formula; symmetry; case; theory; remark; result
C26H34N4; #2; at 2 GPa; DFT (LDA); -; computed smallest direct gap 1.483 eV
Mn2CrGeS6; #146; -; SevenNet-0 (machine-learned potential); -; formation energy -0.47 eV per atom
Ag2HgPbS2Te2; C2; -1% uniaxial strain along [010]; MACE-MPA-0 (machine-learned potential); -; volume 30.7 Å³ per atom
MgHfNi4; #216; -; HSEsol; -; lowest optical phonon at the zone centre (negative if imaginary) 98.56 cm⁻¹
PbGe3Te4; #6; -; r²SCAN-L; -; volume 31.0 Å³ per atom
URuIn5; #123; -; DFT-PBEsol; "not the ground state; without LO-TO splitting"; highest zone-center phonon 211 cm⁻¹
Ta3W13; #38; -; OFR2; -; computed band gap 0.00 eV
HfMnPd6; #123; -; DFT (LDA); -; "density of states within about 0.2 eV of the Fermi level 0.640 states/eV per atom; spin polarisation near the Fermi level 25.48 %; shear modulus (Hill average) 84.52 GPa; Young's modulus (Hill average) 223.6 GPa; elastic constant C11 278.2 GPa; elastic constant C12 175.0 GPa"
B4P3As; #156; shear strain of +2.4% between the [11-20] and [1-100] directions; GFN1-xTB (tight binding); -; "energy relative to the unstrained cell 3.131 meV/atom; shear stress 3.410 GPa"
Ca2MnBr6; #148; -; vdW-DF-C09; -; magnetic moment 0.56 μB per atom
Sc4FeZnAlGa; #160; -; rev-vdW-DF2; doubtful: it includes the strain energy of another functional's geometry; formation energy -0.43 eV per atom
As4TeO7; P-1; -; HSE06+D3(BJ); -; computed band gap 2.54 eV
In2GaAlN4; #38; uniaxially strained by -0.5% along [100]; AK13; -; median energy of the optical transitions 7.241 eV
Sc2SbS; #59; -; PET-OMAD-S (machine-learned potential); -; lowest optical phonon at the zone centre (negative if imaginary) 76.08 cm⁻¹
ZnNi5; #65; -; rVV10; -; volume 11.4 Å³ per atom
IrNiZn6; #25; -; DFT-PBEsol; -; "density of states within about 0.2 eV of the Fermi level 0.336 states/eV per atom; shear modulus (Hill average) 51.82 GPa; Young's modulus (Hill average) 139.1 GPa; Poisson's ratio (Hill average) 0.342; longitudinal speed of sound in a polycrystal 4.590 km/s; transverse speed of sound in a polycrystal 2.248 km/s"
AgC4N3; #46; at 6 GPa; DSH; -; computed smallest direct gap 5.261 eV
NbSn2Se6; C2/m; -; rev-vdW-DF2; -; volume 25.3 Å³ per atom
Zn2HgS3; #1; -; DFT-PBEsol; -; electron effective mass 0.18 electron masses
PbS; Pm-3m; at 1.5 GPa; DFT-HSE06; doubtful; density of states within about 0.2 eV of the Fermi level 0.133 states/eV per atom
LuBiO4; #88; -; BLYP; -; computed smallest direct gap 1.083 eV
Zn7HgSe7Te; #156; uniaxially strained by +2% along [0001], zero transverse strain; DFT-r2SCAN; -; "energy relative to the unstrained cell 3.248 meV/atom; uniaxial stress, positive in tension 2.254 GPa"
Ag2AuSb4; C2/m; -1% biaxial strain in the (001) plane; DFT-r2SCAN; -; "density of states within about 0.2 eV of the Fermi level 0.503 states/eV per atom; energy relative to the unstrained cell 0.250 meV/atom; mean in-plane stress, positive in tension -0.134 GPa"
Ta4Rh5P5; #82; at 4 GPa; PBE0; -; computed smallest direct gap 2.549 eV
V8Au; #139; uniaxially strained by +2% along [001]; DFT-r2SCAN; -; "density of states within about 0.2 eV of the Fermi level 0.959 states/eV per atom; energy relative to the unstrained cell 2.973 meV/atom; uniaxial stress, positive in tension 3.541 GPa"
Ni4Co2AuIn3; #6; (001) plane strained biaxially by +1.5%; DFT-PBEsol; -; volume 15.2 Å³ per atom
Co7Ni5; #25; -; MACE-MPA-0 (machine-learned potential); -; bulk modulus 212 GPa
Pb3Nb2SnO9; P-3m1; -; DFT-PBEsol; -; formation energy -1.82 eV per atom
Yb4Sb2O; #139; fixed Eu4Sb2O cell; HSEsol; 4f levels left out; computed smallest direct gap 1.544 eV
Be2Zn3S3Te2; #160; -; DD-r²SCANH; -; computed band gap 1.95 eV
HfTi3O8; #166; -; MACE-MPA-0 (machine-learned potential); -; formation energy -3.11 eV per atom
NbRu2Pt; P4/mmm; -; DFT-r2SCAN; -; volume 14.8 Å³ per atom